Calculated properties

cubic triplatinum tetroxide (Pt3O4) (Pm-3n, cubic); optB88-vdW//rev-vdW-DF2 (remark: not checked against measurements; open d shells are described poorly without a U); ΔE_f: -0.61 eV/atom [measured: Pt3O4 (phase not stated): formation enthalpy -164 kJ/mol (298 K)]
orthorhombic Nb5P3 (Pnma, orthorhombic); r²SCAN+rVV10//rev-vdW-DF2 (remark: not checked against measurements); ΔE_f (from solid Nb and black phosphorus): -1.00 eV/atom
hexagonal Pt2Si3 (P63/mmc, hexagonal); optB88-vdW//rev-vdW-DF2 (remark: has imaginary modes); ΔE_f: -0.43 eV/atom
hexagonal molybdenum monophosphide (MoP) (P-6m2, hexagonal); RPBE on rescaled r²SCAN geometries; ΔE_f: -0.63 eV/atom